Computed values

## AcTl₂SbS₄ [Imma]
r2SCAN+rVV10 results
formation energy per atom: -1.02 eV per atom

## Pa₂Ac₂O₇ [Fd3̄m]
DFT-r2SCAN results
formation energy per atom: -3.79 eV per atom

## BiEr₂Li₃S₆ [C2/m]
DFT-r2SCAN results
formation energy per atom: -1.70 eV per atom

## CrWB₂ [I4₁md]
DFT-r2SCAN results
formation energy per atom: -0.40 eV per atom